formula, space group, theory, result, observed
Sr2MgN6C6O6, "R-3, #148", HISS, computed band gap 6.5 eV, -
BaZrO3, I4/mcm, HSE, a 5.926 angstrom; c-axis length 8.387 angstrom; density 6.236 g cm⁻³; mean nearest-neighbour (NN) spacing 2.259 angstrom, "BaZrO3 (cubic, Pm-3m): density 6.26 g/cm³ (theoretical density)"